Simulation summary

formula & symmetry & theory & result \\
\hline
YZrRh₂ & P4/mmm & DFT (r2SCAN) & principal component of the electric field gradient at the rhodium site -0.57 ×10²¹ V/m²; quadrupole asymmetry parameter for rhodium 0.00 \\
La₃RhPt₈ & R3̄m & DFT (r2SCAN) & principal component of the electric field gradient at the rhodium site -8.17 ×10²¹ V/m²; quadrupole asymmetry parameter for rhodium 0.00 \\
Cs2LiInAs2 & Ibam & r2SCAN+rVV10 & principal component of the electric field gradient at the arsenic site -13.0 ×10²¹ V/m²; quadrupole asymmetry parameter for arsenic 0.13; absolute value of eQV_zz/h at the arsenic nucleus 98.0 MHz; maximum arsenic nuclear quadrupole resonance (NQR) frequency 49.1 MHz \\
Sr₂ZrVO₆ & Pnma & r2SCAN+U & principal component of the electric field gradient at the strontium site 1.62 ×10²¹ V/m²; quadrupole asymmetry parameter for strontium 0.60; absolute value of eQV_zz/h at the strontium nucleus 11.9 MHz; maximum strontium nuclear quadrupole resonance (NQR) frequency 1.93 MHz; principal component of the electric field gradient at the zirconium site 2.33 ×10²¹ V/m²; quadrupole asymmetry parameter for zirconium 0.84 \\
YRu₂SiC & Cmcm & DFT (r2SCAN) & principal component of the electric field gradient at the silicon site 1.84 ×10²¹ V/m²; quadrupole asymmetry parameter for silicon 0.32; principal component of the electric field gradient at the carbon site -2.86 ×10²¹ V/m²; quadrupole asymmetry parameter for carbon 0.29 \\
La₁₀Si₈N₃ & P6̄2m & DFT (r2SCAN) & principal component of the electric field gradient at the nitrogen site -2.07 ×10²¹ V/m²; quadrupole asymmetry parameter for nitrogen 0.18; absolute value of eQV_zz/h at the nitrogen nucleus 1.02 MHz; maximum nitrogen nuclear quadrupole resonance (NQR) frequency 0.814 MHz \\
CdGaPS & R3m & DFT (r2SCAN) & principal component of the electric field gradient at the phosphorus site -2.12 ×10²¹ V/m²; quadrupole asymmetry parameter for phosphorus 0.00; principal component of the electric field gradient at the sulfur site 5.74 ×10²¹ V/m²; quadrupole asymmetry parameter for sulfur 0.00; absolute value of eQV_zz/h at the sulfur nucleus 9.63 MHz; maximum sulfur nuclear quadrupole resonance (NQR) frequency 4.82 MHz \\
LiScIn₂Br₆ & P2₁/c & r2SCAN+rVV10 & principal component of the electric field gradient at the lithium site -0.009 ×10²¹ V/m²; quadrupole asymmetry parameter for lithium 0.82; absolute value of eQV_zz/h at the lithium nucleus 0.0090 MHz; maximum lithium nuclear quadrupole resonance (NQR) frequency 0.005 MHz; principal component of the electric field gradient at the scandium site 0.179 ×10²¹ V/m²; quadrupole asymmetry parameter for scandium 0.97 \\
MgPd₆Pt & P4/mmm & DFT (r2SCAN) & principal component of the electric field gradient at the magnesium site -0.28 ×10²¹ V/m²; quadrupole asymmetry parameter for magnesium 0.00; absolute value of eQV_zz/h at the magnesium nucleus 1.36 MHz; maximum magnesium nuclear quadrupole resonance (NQR) frequency 0.407 MHz \\
Ba₆In₂NF & Fm3̄m & r2SCAN+rVV10 & principal component of the electric field gradient at the barium site -8.97 ×10²¹ V/m²; quadrupole asymmetry parameter for barium 0.00; absolute value of eQV_zz/h at the barium nucleus 51.2 MHz; maximum barium nuclear quadrupole resonance (NQR) frequency 25.6 MHz; principal component of the electric field gradient at the indium site 0.00 ×10²¹ V/m²; principal component of the electric field gradient at the nitrogen site 0.00 ×10²¹ V/m² \\
calcium tungstate (CaWO₄) & P2/c & DFT (r2SCAN) & principal component of the electric field gradient at the calcium site 2.28 ×10²¹ V/m²; quadrupole asymmetry parameter for calcium 0.77; absolute value of eQV_zz/h at the calcium nucleus 2.25 MHz; maximum calcium nuclear quadrupole resonance (NQR) frequency 0.451 MHz; principal component of the electric field gradient at the tungsten site -25.4 ×10²¹ V/m²; quadrupole asymmetry parameter for tungsten 0.22 \\
TiVCP & P3̄m1 & DFT (r2SCAN) & principal component of the electric field gradient at the titanium site 0.18 ×10²¹ V/m²; quadrupole asymmetry parameter for titanium 0.00; absolute value of eQV_zz/h at the titanium nucleus 1.10 MHz; maximum titanium nuclear quadrupole resonance (NQR) frequency 0.235 MHz; principal component of the electric field gradient at the vanadium site -0.43 ×10²¹ V/m²; quadrupole asymmetry parameter for vanadium 0.00 \\